First-principles data

crystal, symmetry, system, theory, remark, result
SiF2 on Ir(111), -, -, rev-vdW-DF2, -, minimum adsorbate–surface Si–Ir distance 2.35 Å; d_F–Si of the adsorbed species 1.61 Å
amorphous In-Ga-Zn oxide (In:Ga:Zn = 2:1:1), -, "In atom (bonded to 6 O at 2.13 to 2.32 Å), defect-free, quenched sample 6", r2SCAN, "such values missed their lab check, which had only other elements; a learned potential made the glass", nuclear quadrupole interaction constant C_Q(¹¹⁵In) 149 MHz; electric-field-gradient (EFG) asymmetry η 0.71
Cu2O(100) with 5.6 bridging OH per nm² (a model of copper's native oxide), -, "tetrakis(dimethylamido)hafnium adsorbed on a full inhibitor layer of 3-hexyne (bound by hexyne + H* → C6H11*; 2.8 per nm²), 1.43 nm² cell, gas at 10 Pa", transition-state theory on optB88-vdW//r2SCAN+rVV10, not checked against measurements; with estimated vibrations, "log10 of the equilibrium fractional coverage by the intact molecule at 250 °C, ignoring reactions -8.6"
rock-salt SnSb, "Fm-3m, No. 225", geometry optimized at the r²SCAN level, LAK + Boltzmann transport with a constant relaxation time, "the same calculation in r2SCAN missed its lab check on Hall coefficients for a constant mean free path; without dispersion, so weakly bound layers or chains may lie too far apart", ordinary Hall coefficient R0 in the weak-field limit at 295 K (negative for electron-like carriers) -1.87 ×10⁻¹⁰ m³/C
Cu, Fm-3m, "in tension along [210], other stresses relaxed", r2SCAN, -, d_min(Cu–Cu) at peak stress (neighbor pairs of the unstrained lattice) 2.48 Å; largest separation of initially neighboring copper atoms at the highest stress reached 2.70 Å
"loss of one H atom from adsorbed CH3C(C)CH2 to the Al/Co-terminated CoAl(110) surface, leaving CH3C(C)CH* and H*", -, -, rev-vdW-DF2, not checked against measurements, ΔEr (each adsorbed species calculated separately) -0.04 eV
Cu atom inserted into amorphous Zn2SiO4, -, "in charge state -1, EF = (E_VBM + E_CBM)/2, averaged over the most favourable site per cell", r2SCAN+rVV10 on r2SCAN geometries, not checked against measurements; a learned potential made the glass, incorporation energy with respect to bulk Cu 2.51 eV; solution energy referenced to the isolated Cu atom -1.62 eV
tBuCOOH adsorbed on bare Co(0001), -, "coverage 1.19 per nm², intact", vdW-DF2, the same calculation in r2SCAN+rVV10 missed its lab check, "adsorption energy, defined as E(adsorbate/surface) − E(surface) − E(free adsorbate) -0.59 eV"